DFT results

We ran rev-vdW-DF2 on W3VTe8 (P-6m2) and found that its maximum local spin moment is 0.828 μ_B.
We ran MS2 on AlB2-type tantalum diboride (P6/mmm) (+1.2% uniaxial strain along [11-20]) and found that its density of states within about 0.2 eV of the Fermi energy is 0.325 states/eV per atom, its mean magnitude of the group velocity on the Fermi surface is 8.977 10⁵ m/s, its strain energy is 2.232 meV atom⁻¹ and its tension-positive uniaxial stress is 6.486 GPa.
When calcium pyrotantalate (Fd-3m) is calculated with DD-RSH-CAM, the calculated band gap is 4.56 eV.
When LaTaN2O (Fmmm) (started as C2/m) is calculated with DFT-HSE06, the E_f is -2.09 eV per atom.
We ran DFT-r2SCAN on NbNi2 (P6_3/mmc) and found that its unit-cell edge length a is 4.761 Å, its c is 7.748 Å, its mass per unit volume is 9.184 g cm⁻³, its mean nearest-neighbour distance is 2.484 Å, its shortest center-to-vertex distance in the Ni coordination polyhedron is 2.355 Å and its distance from nickel to the furthest atom in its first coordination sphere is 2.406 Å.
When FePt4AgGa2 (P4/mmm) is calculated with DFT-PBEsol (remark: not the ground state), the E_f is -0.36 eV per atom.
We ran r²SCAN+D4 on BaSrCuAsO (Pm) (Pm order with 64% unlike pairs) (remark: doubtful: a label or description may not fit the structure that was computed) and found that its calculated band gap is 0.75 eV.
We ran HISS on CdPt5Pd2 (I4/mmm) and found that its calculated band gap is 0.00 eV.
We ran DFT-PBEsol on body-centered cubic rubidium and found that its unit-cell edge length a is 5.562 Å, its mass per unit volume is 1.650 g cm⁻³, its mean nearest-neighbour distance is 4.817 Å and its smallest separation between any rubidium atom and another atom is 4.817 Å. As measured, it has a = 5.62 Å (bcc, equilibrium value at absolute zero) and a density of 1.532 g/cm³ (body-centered cubic).
We ran DFT-HSE06 on TiCr5In2 (P-4m2) and found that its calculated band gap is 0.00 eV.
When Nb3Ru (Pm-3n) is calculated with DFT-r2SCAN, the density of states within about 0.2 eV of the Fermi energy is 0.666 states/eV per atom.
When In2Al2Se3Te (Pm) is calculated with rev-vdW-DF2, the E_f is -0.54 eV per atom.
We ran TM on Co4Ga (I4/m) and found that its density of states within about 0.2 eV of the Fermi energy is 1.183 states/eV per atom, its spin polarization P close to the Fermi level is -67.82 % and its maximum local spin moment is 1.479 μ_B.
We ran DFT-r2SCAN on HgZnSeTe (Pmm2) and found that its bulk modulus B0 is 50 GPa.
When LaSc6AlN8 (C2/m) is calculated with DFT-PBEsol, the E_f is -1.76 eV per atom.
When Ni8Ag (I4/mmm) is calculated with MACE-MPA-0 (machine-learned potential), the E_f is 0.11 eV per atom.